First-principles data

the aqueous reaction S(O)2(OH)(OOH) + GeH2(SiH3)2 → H2SO4 + GeH2(SiH3)(OSiH3), undissociated molecules at 1 mol/L in pure water, no explicit solvent
functional: ωB97M-V/SMD//B3LYP-D4
remark: checked against only a few measurements
Δ_rG(25 °C): -440.6 kJ/mol
electronic reaction energy ΔE: -444.6 kJ/mol

the aqueous reaction HCl + Si(OH)3(OGa(OH)2(H2O)) → Si(OH)4 + GaCl(OH)2(H2O), undissociated molecules at 1 mol/L in pure water, no explicit solvent
functional: ωB97M-V/C-PCM//B3LYP-D4
remark: checked against only a few measurements
Δ_rG(25 °C): -45.1 kJ/mol

HF + Si(SiH3)(OSiH3)3 → SiF(SiH3)(OSiH3)2 + SiH3(OH) (in water), undissociated molecules at 1 mol/L in pure water, no explicit solvent
functional: PBE0-D3(BJ)/SMD//B3LYP-D4
remark: checked against only a few measurements; the continuum hydrates HF too weakly
Δ_rG(25 °C): -24.1 kJ/mol

CH3C(O)OOH + SiH(OH)2(SiH3) → CH3COOH + SiH(OH)2(OSiH3) (in water), undissociated molecules at 1 mol/L in pure water, no explicit solvent
functional: LC-ωPBE-D3(BJ)/SMD//B3LYP-D4
remark: checked against only a few measurements
Δ_rG(25 °C): -541.3 kJ/mol

reaction HF + Y(OH)2(OYF(OH)(H2O))(H2O) → YF2(OH)(H2O) + Y(OH)3(H2O) in water, undissociated molecules at 1 mol/L in pure water, no explicit solvent
functional: PBE0-D3(BJ)/SMD//B3LYP-D4
remark: checked against only a few measurements; the continuum hydrates HF too weakly
Δ_rG(25 °C): -25.9 kJ/mol

aqueous-phase reaction between HF and Sn(OH)3(OIn(OH)2(H2O)) producing InF(OH)2(H2O) and Sn(OH)4, undissociated molecules at 1 mol/L in pure water, no explicit solvent
functional: DLPNO-CCSD(T)/CBS//B3LYP-D4 plus ωB97M-V/SMD solvation
remark: checked against only a few measurements; the continuum hydrates HF too weakly
Δ_rG(25 °C): -36.9 kJ/mol

the aqueous reaction NH2OH + Ga(OH)2(OGa(OH)2(H2O))(H2O) → Ga(OH)2(ONH2)(H2O) + Ga(OH)3(H2O), undissociated molecules at 1 mol/L in pure water, no explicit solvent
functional: ωB97M-V/SMD//B3LYP-D4
remark: checked against only a few measurements
Δ_rG(25 °C): 15.6 kJ/mol
electronic reaction energy ΔE: 18.4 kJ/mol

aqueous-phase reaction between HCl and Ta(O)(OH)2(OTa(O)(OH)2) producing Ta(O)Cl(OH)2 and Ta(O)(OH)3, undissociated molecules at 1 mol/L in pure water, no explicit solvent
functional: ωB97M-V/C-PCM//B3LYP-D4
remark: checked against only a few measurements
Δ_rG(25 °C): -8.8 kJ/mol

the aqueous reaction H3PO4 + Ge(OH)3(NHGe(OH)3) → P(O)(OH)2(OGe(OH)3) + Ge(OH)3(NH2), undissociated molecules at 1 mol/L in pure water, no explicit solvent
functional: PBE0-D3(BJ)/SMD//B3LYP-D4
remark: checked against only a few measurements
Δ_rG(25 °C): -14.6 kJ/mol

the aqueous reaction H3PO4 + GeCl(OH)3 → HCl + P(O)(OH)2(OGe(OH)3), undissociated molecules at 1 mol/L in pure water, no explicit solvent
functional: DLPNO-CCSD(T)/CBS//B3LYP-D4 plus ωB97M-V/SMD solvation
remark: checked against only a few measurements
Δ_rG(25 °C): 31.2 kJ/mol

the aqueous reaction HF + H8O6Si4 (SMILES O[Si]1(O)O[SiH2]O[SiH2]O[SiH2]O1) → SiF(OH)2(OSiH2OSiH2OSiH2OH), undissociated molecules at 1 mol/L in pure water, no explicit solvent
functional: r2SCAN-D4/SMD//B3LYP-D4
remark: checked against only a few measurements; the continuum hydrates HF too weakly
Δ_rG(25 °C): -10.5 kJ/mol

HF + SiF2(OH)(OSiF3) → SiF4 + SiF2(OH)2 (in water), undissociated molecules at 1 mol/L in pure water, no explicit solvent
functional: r2SCAN-D4/SMD//B3LYP-D4
remark: checked against only a few measurements; the continuum hydrates HF too weakly
Δ_rG(25 °C): -25.5 kJ/mol

Br2 + InCl2(SbH2)(H2O) → SbH2Br + InBrCl2(H2O) (in water), undissociated molecules at 1 mol/L in pure water, no explicit solvent
functional: PBE0-D3(BJ)/SMD//B3LYP-D4
remark: checked against only a few measurements
Δ_rG(25 °C): -208.0 kJ/mol

aqueous reaction H3PO4 + Ti(OH)3(OTiF(OH)2) → TiF(OH)2(OP(O)(OH)2) + Ti(OH)4, undissociated molecules at 1 mol/L in pure water, no explicit solvent
functional: LC-ωPBE-D3(BJ)/SMD//B3LYP-D4
remark: checked against only a few measurements
Δ_rG(25 °C): -0.2 kJ/mol

reaction Si(CH3)3(NHSi(NH2)3) + HF → Si(CH3)3(NH2) + SiF(NH2)3 in aqueous solution, undissociated molecules at 1 mol/L in pure water, no explicit solvent
functional: ωB97M-V/SMD//B3LYP-D4
remark: checked against only a few measurements; the continuum hydrates HF too weakly
Δ_rG(25 °C): -88.1 kJ/mol
electronic reaction energy ΔE: -71.6 kJ/mol

the aqueous reaction HF + Sn(OH)3(NHSn(OH)3) → Sn(OH)3(NH2) + SnF(OH)3, undissociated molecules at 1 mol/L in pure water, no explicit solvent
functional: ωB97M-V/C-PCM//B3LYP-D4
remark: checked against only a few measurements
Δ_rG(25 °C): -39.3 kJ/mol